Simulation summary

Compound; Case; Functional; Remark; Result
Ge(111), with one H on each top Ge atom; ordered monolayer of the alkyne C20H38 (Ge-H* + R-C≡CH → Ge-CH=CHR*, R = octadecyl); optB88-vdW on rev-vdW-DF2 geometries; "not checked against measurements; a small difference, which magnifies errors"; incremental reaction energy per added molecule (3.61 → 4.81 nm⁻², negative if exothermic) -4.4 eV
bare (-111)-oriented monoclinic ZrO2 surface; ordered monolayer of the thiol C6HF5S (R-SH → RS* + H*, R = pentafluorophenyl, H* on a surface anion); BEEF-vdW on rev-vdW-DF2 geometries; "not checked against measurements; a small difference, which magnifies errors"; incremental reaction energy per added molecule (2.25 → 3.38 nm⁻², negative if exothermic) -0.2 eV
clean copper (100) surface; ordered monolayer of the alcohol C12H26O (R-OH → RO* + ½ H2, R = dodecyl); r2SCAN+rVV10 on rev-vdW-DF2 geometries; "not checked against measurements; a small difference, which magnifies errors"; "incremental reaction energy per added molecule (3.94 → 4.51 nm⁻², negative if exothermic) -1.8 eV; incremental reaction energy per added molecule (4.51 → 5.26 nm⁻², negative if exothermic) -1.7 eV"
bare (100) surface of MgO; ordered monolayer of the amine C10H6F17N (R-NH2 → RNH2*, R = 1H,1H,2H,2H-perfluorodecyl); BEEF-vdW on rev-vdW-DF2 geometries; "not checked against measurements; a small difference, which magnifies errors"; "incremental reaction energy per added molecule (2.84 → 3.25 nm⁻², negative if exothermic) -1.0 eV; incremental reaction energy per added molecule (3.25 → 3.79 nm⁻², negative if exothermic) -1.7 eV"
bare α-Al2O3(1-102) slab; ordered monolayer of the alcohol C10H5F17O (R-OH → RO* + H*, R = 1H,1H,2H,2H-perfluorodecyl, H* on a surface anion); rev-vdW-DF2; "not checked against measurements; a small difference, which magnifies errors"; "incremental reaction energy per added molecule (2.05 → 2.74 nm⁻², negative if exothermic) -1.5 eV; incremental reaction energy per added molecule (2.74 → 3.08 nm⁻², negative if exothermic) -2.6 eV"
clean aluminum (111) surface; ordered monolayer of the phosphonic acid C10H6F17O3P (R-PO(OH)2 → RPO3H* + ½ H2, R = 1H,1H,2H,2H-perfluorodecyl); rev-vdW-DF2; "not checked against measurements; a thicker slab binds a little more weakly; a small difference, which magnifies errors"; "incremental reaction energy per added molecule (2.42 → 2.90 nm⁻², negative if exothermic) -3.3 eV; incremental reaction energy per added molecule (2.90 → 3.63 nm⁻², negative if exothermic) -2.5 eV"
bare (100) surface of TiN; ordered monolayer of the thiol C7H8S (R-SH → RS* + ½ H2, R = benzyl); r2SCAN+rVV10 on rev-vdW-DF2 geometries; "not checked against measurements; a small difference, which magnifies errors"; "incremental reaction energy per added molecule (3.20 → 3.74 nm⁻², negative if exothermic) -1.7 eV; incremental reaction energy per added molecule (3.74 → 4.48 nm⁻², negative if exothermic) -1.4 eV"
clean rutile SnO2 (110) surface; ordered monolayer of the phosphonic acid C8H19O3P (R-PO(OH)2 → RPO3H* + H*, R = octyl, H* on a surface anion); optB88-vdW on rev-vdW-DF2 geometries; "not checked against measurements; sensitive to the slab's thickness; a small difference, which magnifies errors; at one density or more, a proton has passed between the heads, so the equation gives their average form; at one density or more, protons moved, so the layer isn't quite the equation's product"; incremental reaction energy per added molecule (2.33 → 3.11 nm⁻², negative if exothermic) -3.2 eV